First-principles data

amorphous InGaZnO4, O atom (bonded to 1 In, 1 Ga and 2 Zn; to 2 In, 1 Ga and 1 Zn without the defect; 3.93 Å from the defect) at an O vacancy holding one H (charge +1; as H on metal; the missing O was bonded to 3 In; nearest metals In at 2.0 Å, In at 2.1 Å, In at 2.3 Å, Zn at 3.1 Å and In at 3.1 Å) / r2SCAN meta-GGA (remark: not checked against measurements; a learned potential made the glass; without the cell's charged background, about 0.2 eV higher per unit of positive charge; with the core hole its sign may differ) / initial-state O 1s binding energy relative to the average for oxygen in the defect-free film 0.05 eV / O 1s binding energy shift without final-state effects, relative to the same atom in the absence of the defect 0.01 eV
a-InGaO (In:Ga = 1:1), O atom (bonded to 1 In and 3 Ga; 3.04 Å from the defect) at an O vacancy (charge 0; the missing O was bonded to 1 In and 2 Ga; nearest metals Ga at 1.7 Å, Ga at 1.7 Å, In at 2.5 Å, In at 2.9 Å and Ga at 3.2 Å) / r2SCAN meta-GGA (remark: not checked against measurements; a learned potential made the glass; with the core hole its sign may differ) / initial-state O 1s binding energy relative to the average for oxygen in the defect-free film -0.15 eV / O 1s binding energy shift without final-state effects, relative to the same atom in the absence of the defect -0.04 eV